Simulation summary

crystal; space group; system; method; remark; result
single interstitial Mo atom in a-Ir₄₅Ta₅₅; -; relaxation started from the biggest holes in the network, averaged over sites; r2SCAN; a learned potential made the glass; "electrons lost by Mo at its resting site (Bader analysis) 0.07 e; atoms-in-molecules (AIM) volume of Mo at its stable site 15.8 Å^3; magnetic moment of Mo at its equilibrium site 0.0 μ_B; nearest-neighbor distance of Mo in the relaxed structure 2.52 Å"
single interstitial Mo atom in a-Al₂O₃; -; defect charge +3, ensemble average over cells; r2SCAN; a learned potential made the glass; "QTAIM charge of Mo at the start of migration 1.88 e; N↑ − N↓ in the initial state of migration 3 μ_B; shortest interatomic distance to Mo in the initial state of migration 2.05 Å; E_strain(IS) of the amorphous host, migration 5.71 eV"
pristine Mo(110); -; "surface Mo atom (bonded to 10 Mo, and to C of the adsorbate; level with the adsorbate-free surface's top heavy atom; one of 2 alike) beside intact adsorbed pyridine, surface coverage 0.89 nm⁻²"; r2SCAN on r2SCAN+rVV10 geometries; -; "Bader charge on Mo in the ground state 0.10 e; final-state Bader charge of Mo, including the core-hole charge -0.35 e; max–min spread in initial-state Mo 3d5/2 chemical shifts among like atoms 0.17 eV"
an extra Mo atom in amorphous SiBCN with 8% H; -; charge +2, mean over cells' lowest sites; r2SCAN; "the glass is a bond-switching model; charge or spin leaves the guest in some cells; the guest binds to a flaw of the glass in some cells"; "net Bader charge of Mo 1.41 e; total magnetic moment 2 μ_B"
single interstitial Mo atom in a-Ta₅₀C₂₅N₂₅; -; relaxation started from the biggest holes in the network, averaged over sites; r2SCAN; a learned potential made the glass; "net Bader charge on Mo at the saddle point of the lowest-barrier jump 0.61 e; Mo Bader volume in the transition state for the lowest-barrier migration hop 15.0 Å^3; local moment on the Mo atom at the top of the lowest migration barrier 0.0 μ_B; nearest-neighbour distance of Mo at the saddle point of the lowest-barrier hop 2.06 Å"
single interstitial Mo atom in a-Ta₂O₅; -; charge state q = +4, lowest-energy site per supercell, averaged over supercells; r2SCAN; a learned potential made the glass; "net Bader charge of Mo 2.37 e; total magnetic moment 2 μ_B"
tetragonal WSi₂; I4/mmm, #139; Mo diffusion by exchange with a vacancy, substituting for W, as a complex with a vacant W site; r2SCAN; a structure wasn't relaxed in its final electronic state; "net Bader charge of the Mo atom in the transition state 0.18 e; local magnetic moment on Mo in the transition state 0.0 μ_B; transition-state relaxation volume 8.4 Å^3; shortest Mo-Si interatomic distance at the saddle point 2.47 Å; shortest Mo-W interatomic distance at the saddle point 3.17 Å"
molybdenite (MoS₂); P6₃/mmc, #194; C_{S}-Hᵢ complex, 2H, expt. lattice, -1 charge state; r2SCAN; -; "⟨q_Bader⟩ over 3 Mo atoms at 2.5 Å from the defect centre 1.30 e; ⟨q_Bader⟩ over 6 S atoms at 3.1 Å from the defect centre -0.65 e; net atomic charge from Bader analysis for one S atom 3.3 Å from the center of the defect -0.63 e; ⟨q_Bader⟩ over 3 S atoms at 3.5 Å from the defect centre -0.64 e; net atomic charge from Bader analysis for one Mo atom 4.0 Å from the center of the defect 1.25 e"
hydroxyl-terminated wurtzite ZnO(0001) with bridging OH at a surface density of 5.6 nm⁻²; -; Mo atom (bonded to 2 O and 2 Cl, and to O of the surface) of intact adsorbed MoO2Cl2, surface coverage 0.92 nm⁻²; r2SCAN on r2SCAN+rVV10 geometries; "the slab has an unscreened polarization field; partly dissociated, with a bond stretched by over 18%; a bond of the surface opens"; Bader charge on Mo in the ground state 2.55 e
single interstitial Mo atom in a-Ru₅₀Ti₅₀; -; relaxation started from the biggest holes in the network, averaged over sites; r2SCAN; a learned potential made the glass; "electrons lost by Mo at its resting site (Bader analysis) -0.29 e; atoms-in-molecules (AIM) volume of Mo at its stable site 17.9 Å^3; magnetic moment of Mo at its equilibrium site 0.0 μ_B; nearest-neighbor distance of Mo in the relaxed structure 2.47 Å"
bare Ge(100) p(2×2) surface with tilted dimers; -; "Mo atom (in ClMoO2; bonded to 2 O and Cl, and to 2 Ge of the surface) of the adsorbed product of the step MoO2Cl2 → MoO2Cl* + Cl*, surface coverage 0.78 nm⁻²"; r2SCAN on r2SCAN+rVV10 geometries; "the product may have lower forms; less sure, as electrons probably drifted into a level that the hole pulls down"; "final-state Bader charge of Mo, including the core-hole charge 1.52 e; Bader electrons gained by the adsorbate upon core-hole creation (overestimates the charge transfer) 0.93"
single interstitial Mo atom in a-Ru₃₇Ta₃₇N₂₆; -; relaxation started from the biggest holes in the network, averaged over sites; r2SCAN; a learned potential made the glass; "net Bader charge on Mo at the saddle point of the lowest-barrier jump 0.83 e; Mo Bader volume in the transition state for the lowest-barrier migration hop 14.3 Å^3; local moment on the Mo atom at the top of the lowest migration barrier 0.0 μ_B; nearest-neighbour distance of Mo at the saddle point of the lowest-barrier hop 2.08 Å"
cubic Al₃Sc; Pm-3m, #221; Mo_Al at the (111) CTB, reflection twin; r2SCAN (VASP); -; "Q_Bader(Mo), site nearest the fault plane -1.4 e; minimum Mo–Al separation for the site nearest the fault plane 2.755 Å; distance of the Mo atom from its nominal position when occupying the site nearest the fault plane 0.18 Å; molybdenum Bader net charge away from the fault (bulk-like site) -1.3 e; smallest molybdenum–aluminum separation well away from the fault 2.794 Å; off-site shift Δr(Mo) at a site remote from the fault 0.00 Å"
clean NiSi(010) surface (indexed in Pnma with b as the shortest axis); -; "Mo atom (in C5MoO5; bonded to 5 C, and to Si and 2 Ni of the surface) of reacted Mo(CO)6 (split into C5MoO5 (on Ni and Si) and CO (on Ni)), surface coverage 0.89 nm⁻²"; r2SCAN on r2SCAN+rVV10 geometries; "the thin slab distorts; the surface is metastable, as it has a lower form; other products may be lower"; "Bader charge on Mo in the ground state 1.24 e; final-state Bader charge of Mo, including the core-hole charge 0.89 e; Bader electrons gained by the adsorbate upon core-hole creation (overestimates the charge transfer) 0.83"
pristine Ir(111); -; Mo atom (bonded to O and 4 Cl, and to 2 Ir of the surface) of intact adsorbed MoOCl4, surface coverage 0.98 nm⁻²; r2SCAN on r2SCAN+rVV10 geometries; "partly dissociated, with a bond stretched by over 18%; at best metastable, as a reacted form is lower"; "Bader charge on Mo in the ground state 1.88 e; final-state Bader charge of Mo, including the core-hole charge 1.42 e; Bader electrons gained by the adsorbate upon core-hole creation (overestimates the charge transfer) 1.20"
one Mo atom adsorbed on a freestanding 1H-MoS₂ monolayer bearing one upper-surface V_S, at 2% biaxial tension; -; adsorption site on approach from below; r2SCAN+rVV10; -; "net Bader charge of Mo 0.92 e; Mo magnetic moment (Hirshfeld) 3.66 μ_B; total magnetic moment 4 μ_B; shortest Mo–S distance d_min 2.42 Å; d_min(Mo-Mo) 2.90 Å"
cubic Cu; Fm-3m, #225; Mo_Cu at the (111) extrinsic stacking fault; r2SCAN; -; "Q_Bader(Mo), site nearest the fault plane 0.57 e; dNN(Mo), site closest to fault plane 2.566 Å; molybdenum Bader net charge away from the fault (bulk-like site) 0.56 e; dNN(Mo) far from the fault 2.567 Å; ΔV_rel at a site remote from the fault plane 5.6 Å^3"
hydroxylated rutile SnO2(110), with 4.7 terminal OH and 4.7 bridging OH per nm²; -; "Mo atom (in ClMoO2; bonded to 2 O and Cl, and to O of the surface) of the adsorbed product of the step O-H* + MoO2Cl2 → O-MoO2Cl* + HCl, coverage 0.78 per nm²"; r2SCAN on r2SCAN+rVV10 geometries; "the product may have lower forms; less sure, as electrons probably drifted into a level that the hole pulls down"; "final-state Bader charge of Mo, including the core-hole charge 2.31 e; Bader electrons gained by the adsorbate upon core-hole creation (overestimates the charge transfer) 0.43"
trigonal Ta₂N; P-31m, #162; diffusion of interstitial Mo; r2SCAN; -; "net Bader charge of the Mo atom in the transition state -0.41 e; local magnetic moment on Mo in the transition state 0.0 μ_B; transition-state relaxation volume 20.9 Å^3; shortest Mo-N interatomic distance at the saddle point 2.09 Å; shortest Mo-Ta interatomic distance at the saddle point 2.21 Å"
gaseous molybdenum hexafluoride (MoF6); -; Mo atom (bonded to 6 F), free gas-phase molecule; r2SCAN on r2SCAN+rVV10 geometries; -; "Bader charge on Mo in the ground state 3.21 e; final-state Bader charge of Mo, including the core-hole charge 2.96 e"
amorphous Al2O3 between Mo(110) electrodes with 6.2 more O per nm²; -; "Mo atom (bonded to 2 O at 2.19 to 2.20 Å and 7 Mo at 2.54 to 3.10 Å; in the electrode's outer plane) in a stack"; r2SCAN; "one small model of the interface; the stack has a lower, rebuilt form"; Bader charge on Mo in the ground state 0.41 e
interstitial Mo in a-C:H (36 at.% H); -; charge state q = +1, lowest-energy site per supercell, averaged over supercells; r2SCAN; the glass is a bond-switching model; "net Bader charge of Mo 1.31 e; total magnetic moment 1 μ_B"
hexagonal MoP; P-6m2, #187; isostructural with WC; r2SCAN; -; "Bader charge of Mo (on the site beside 6 P) 0.77 e; Bader charge of P (on the site beside 6 Mo) -0.77 e"
cubic RuAl; Pm-3m, #221; Mo occupying the Al site at the (110) glide plane, sheared to the top of the [001] slip barrier,; r2SCAN; this method probably overstates the magnetism; "Q_Bader(Mo), site nearest the fault plane 0.78 e; dNN(Mo), site closest to fault plane 2.453 Å; molybdenum Bader net charge away from the fault (bulk-like site) 0.90 e; dNN(Mo) far from the fault 2.591 Å"